First-principles data

The (001) surface of BaRuP (space group P4/nmm) (slab: large) was studied in RPBE, where its adsorption energy of CO by RPBE equals -0.73 eV.
Within DFT-r2SCAN, HgS₂Sc₄ (space group Cmcm) is found to have a formation energy of -1.41 eV per atom.
Within r2SCAN+rVV10, a (301) slab of SbTe₆Tl₉ (space group I4) is found to have a surface energy of 0.37 J/m².
Within DFT-r2SCAN, Al₂CNTi₄ (space group P-3m1) is found to have a volume of 13.4 Å³ per atom.
A (110) slab of AlCdSSb (space group Pna2₁) was studied in DFT-r2SCAN, where its surface energy equals 0.50 J/m².
Within r2SCAN+rVV10, Ga₃RuSm₃ (space group C2/m) is found to have a shear modulus of 36 GPa and a Young's modulus of 93 GPa.
A (010) slab of STi₃ (space group Cmcm) was studied in DFT-r2SCAN, where its work function equals 3.86 eV.
Within DFT-r2SCAN, a (101) slab of LuO₉Ta₃ (space group P2₁/m) is found to have an ionization potential of 6.31 eV.